First-principles data

Within rev-vdW-DF2, CH3NHCH adsorbed on W(110) is found to have a shortest bond from adsorbate C to surface W of 2.13 Å, a shortest bond from adsorbate N to surface W of 2.22 Å, a longest C-H bond length within the adsorbate of 1.14 Å, a longest C-N bond length within the adsorbate of 1.48 Å and a N-H bond length within the adsorbate of 1.02 Å.